AuCu3-type MgPd3, r²SCAN geometry by r2SCAN + SOC + Boltzmann transport with a constant mean free path (remark: not checked against measurements) → transverse orbital magnetoresistance Δρ/ρ (averaged over three axes, with field times mean free path at 100 T nm) 1.9 %, transverse orbital magnetoresistance Δρ/ρ (averaged over three axes, with field times mean free path at 1000 T nm) 44 %, longitudinal orbital magnetoresistance Δρ/ρ (averaged over three axes, with field times mean free path at 100 T nm) 0.48 %, longitudinal orbital magnetoresistance Δρ/ρ (averaged over three axes, with field times mean free path at 1000 T nm) 11 %
A15 Ta3Sn, r²SCAN geometry by r2SCAN + SOC + Boltzmann transport with a constant mean free path (remark: not checked against measurements) → transverse orbital magnetoresistance Δρ/ρ (averaged over three axes, with field times mean free path at 100 T nm) 1.4 %, transverse orbital magnetoresistance Δρ/ρ (averaged over three axes, with field times mean free path at 1000 T nm) 47 %, longitudinal orbital magnetoresistance Δρ/ρ (averaged over three axes, with field times mean free path at 100 T nm) 0.65 %, longitudinal orbital magnetoresistance Δρ/ρ (averaged over three axes, with field times mean free path at 1000 T nm) 13 %
LaGa6 in P4/nbm, r²SCAN geometry by HSE06 + Boltzmann transport with a constant mean free path (remark: not checked against measurements) → transverse orbital magnetoresistance Δρ/ρ (averaged over three axes, with field times mean free path at 100 T nm) 4.4 %, transverse orbital magnetoresistance Δρ/ρ (averaged over three axes, with field times mean free path at 1000 T nm) 97 %, longitudinal orbital magnetoresistance Δρ/ρ (averaged over three axes, with field times mean free path at 100 T nm) 0.46 %, longitudinal orbital magnetoresistance Δρ/ρ (averaged over three axes, with field times mean free path at 1000 T nm) 5.1 %
CaCu5-type LaCu5 in P6/mmm, r2SCAN structure by r2SCAN + Boltzmann transport with a constant mean free path (remark: not checked against measurements) → transverse orbital magnetoresistance Δρ/ρ (averaged over three axes, with field times mean free path at 100 T nm) 2.4 %, transverse orbital magnetoresistance Δρ/ρ (averaged over three axes, with field times mean free path at 1000 T nm) 54 %, longitudinal orbital magnetoresistance Δρ/ρ (averaged over three axes, with field times mean free path at 100 T nm) 1.1 %, longitudinal orbital magnetoresistance Δρ/ρ (averaged over three axes, with field times mean free path at 1000 T nm) 17 %
Chevrel phase LiMo6S8, r²SCAN geometry by HSE06 + Boltzmann transport with a constant mean free path (remark: not checked against measurements) → transverse orbital magnetoresistance Δρ/ρ (averaged over three axes, with field times mean free path at 100 T nm) 2.4 %, transverse orbital magnetoresistance Δρ/ρ (averaged over three axes, with field times mean free path at 1000 T nm) 48 %, longitudinal orbital magnetoresistance Δρ/ρ (averaged over three axes, with field times mean free path at 100 T nm) 1.6 %, longitudinal orbital magnetoresistance Δρ/ρ (averaged over three axes, with field times mean free path at 1000 T nm) 31 %
CaSn3 in Pm-3m, r²SCAN geometry by r2SCAN + SOC + Boltzmann transport with a constant mean free path (remark: not checked against measurements; the lattice has imaginary phonons at 295 K in one or more functionals) → transverse orbital magnetoresistance Δρ/ρ (averaged over three axes, with field times mean free path at 100 T nm) 6.9 %, transverse orbital magnetoresistance Δρ/ρ (averaged over three axes, with field times mean free path at 1000 T nm) 130 %, longitudinal orbital magnetoresistance Δρ/ρ (averaged over three axes, with field times mean free path at 100 T nm) 2.1 %, longitudinal orbital magnetoresistance Δρ/ρ (averaged over three axes, with field times mean free path at 1000 T nm) 24 %
Li2Ta3N5 in C2/m, structure optimized with r2SCAN, axes chosen so that a > c > b by r2SCAN + Boltzmann transport with a constant mean free path (remark: not checked against measurements) → transverse orbital magnetoresistance Δρ/ρ (averaged over three axes, with field times mean free path at 100 T nm) 2.1 %, transverse orbital magnetoresistance Δρ/ρ (averaged over three axes, with field times mean free path at 1000 T nm) 51 %, longitudinal orbital magnetoresistance Δρ/ρ (averaged over three axes, with field times mean free path at 100 T nm) 0.69 %, longitudinal orbital magnetoresistance Δρ/ρ (averaged over three axes, with field times mean free path at 1000 T nm) 13 %
Mo2CoB2 in Immm, r2SCAN structure, axes a < b < c by HSE06 + Boltzmann transport with a constant mean free path (remark: not checked against measurements) → transverse orbital magnetoresistance Δρ/ρ (averaged over three axes, with field times mean free path at 100 T nm) 1.4 %, transverse orbital magnetoresistance Δρ/ρ (averaged over three axes, with field times mean free path at 1000 T nm) 40 %, longitudinal orbital magnetoresistance Δρ/ρ (averaged over three axes, with field times mean free path at 100 T nm) 0.68 %, longitudinal orbital magnetoresistance Δρ/ρ (averaged over three axes, with field times mean free path at 1000 T nm) 19 %
CaCo2Si2 in I4/mmm, r²SCAN geometry by PBEsol + Boltzmann transport with a constant mean free path (remark: not checked against measurements) → transverse orbital magnetoresistance Δρ/ρ (averaged over three axes, with field times mean free path at 100 T nm) 0.59 %, transverse orbital magnetoresistance Δρ/ρ (averaged over three axes, with field times mean free path at 1000 T nm) 17 %, longitudinal orbital magnetoresistance Δρ/ρ (averaged over three axes, with field times mean free path at 100 T nm) 0.13 %, longitudinal orbital magnetoresistance Δρ/ρ (averaged over three axes, with field times mean free path at 1000 T nm) 6.0 %
MgNi2Sn in Fm-3m, r2SCAN structure by HSE06 + Boltzmann transport with a constant mean free path (remark: not checked against measurements) → transverse orbital magnetoresistance Δρ/ρ (averaged over three axes, with field times mean free path at 100 T nm) 0.87 %, transverse orbital magnetoresistance Δρ/ρ (averaged over three axes, with field times mean free path at 1000 T nm) 18 %, longitudinal orbital magnetoresistance Δρ/ρ (averaged over three axes, with field times mean free path at 100 T nm) 0.14 %, longitudinal orbital magnetoresistance Δρ/ρ (averaged over three axes, with field times mean free path at 1000 T nm) 6.4 %
alpha-AuSe in C2/m, structure optimized with r2SCAN, axes chosen so that a > c > b by r2SCAN + Boltzmann transport with a constant mean free path (remark: not checked against measurements; without dispersion, so weakly bound layers or chains may lie too far apart) → transverse orbital magnetoresistance Δρ/ρ (averaged over three axes, with field times mean free path at 100 T nm) 1.3 %, transverse orbital magnetoresistance Δρ/ρ (averaged over three axes, with field times mean free path at 1000 T nm) 97 %, longitudinal orbital magnetoresistance Δρ/ρ (averaged over three axes, with field times mean free path at 100 T nm) 0.35 %, longitudinal orbital magnetoresistance Δρ/ρ (averaged over three axes, with field times mean free path at 1000 T nm) 6.4 %
Y5Si3H in P63/mcm, r2SCAN structure by PBEsol + Boltzmann transport with a constant mean free path (remark: not checked against measurements; a lower, magnetic state may exist) → transverse orbital magnetoresistance Δρ/ρ (averaged over three axes, with field times mean free path at 100 T nm) 2.2 %, transverse orbital magnetoresistance Δρ/ρ (averaged over three axes, with field times mean free path at 1000 T nm) 64 %, longitudinal orbital magnetoresistance Δρ/ρ (averaged over three axes, with field times mean free path at 100 T nm) 0.66 %, longitudinal orbital magnetoresistance Δρ/ρ (averaged over three axes, with field times mean free path at 1000 T nm) 15 %
BaPd5 in P6/mmm, r²SCAN geometry by r2SCAN + SOC + Boltzmann transport with a constant mean free path (remark: not checked against measurements) → transverse orbital magnetoresistance Δρ/ρ (averaged over three axes, with field times mean free path at 100 T nm) 1.9 %, transverse orbital magnetoresistance Δρ/ρ (averaged over three axes, with field times mean free path at 1000 T nm) 42 %, longitudinal orbital magnetoresistance Δρ/ρ (averaged over three axes, with field times mean free path at 100 T nm) 0.89 %, longitudinal orbital magnetoresistance Δρ/ρ (averaged over three axes, with field times mean free path at 1000 T nm) 15 %
Pt5AgSi in P4/mmm, r²SCAN geometry by LAK + Boltzmann transport with a constant mean free path (remark: not checked against measurements) → transverse orbital magnetoresistance Δρ/ρ (averaged over three axes, with field times mean free path at 100 T nm) 2.8 %, transverse orbital magnetoresistance Δρ/ρ (averaged over three axes, with field times mean free path at 1000 T nm) 54 %, longitudinal orbital magnetoresistance Δρ/ρ (averaged over three axes, with field times mean free path at 100 T nm) 1.3 %, longitudinal orbital magnetoresistance Δρ/ρ (averaged over three axes, with field times mean free path at 1000 T nm) 21 %
MoZn7 in Fm-3m, r²SCAN geometry by r2SCAN + SOC + Boltzmann transport with a constant mean free path (remark: not checked against measurements) → transverse orbital magnetoresistance Δρ/ρ (averaged over three axes, with field times mean free path at 100 T nm) 1.1 %, transverse orbital magnetoresistance Δρ/ρ (averaged over three axes, with field times mean free path at 1000 T nm) 39 %, longitudinal orbital magnetoresistance Δρ/ρ (averaged over three axes, with field times mean free path at 100 T nm) 0.32 %, longitudinal orbital magnetoresistance Δρ/ρ (averaged over three axes, with field times mean free path at 1000 T nm) 7.3 %
La2Zn3Ge6 in Cmcm, r2SCAN-optimized geometry with lattice parameters c < a < b by LAK + Boltzmann transport with a constant mean free path (remark: not checked against measurements) → transverse orbital magnetoresistance Δρ/ρ (averaged over three axes, with field times mean free path at 100 T nm) 5.7 %, transverse orbital magnetoresistance Δρ/ρ (averaged over three axes, with field times mean free path at 1000 T nm) 120 %, longitudinal orbital magnetoresistance Δρ/ρ (averaged over three axes, with field times mean free path at 100 T nm) 2.2 %, longitudinal orbital magnetoresistance Δρ/ρ (averaged over three axes, with field times mean free path at 1000 T nm) 22 %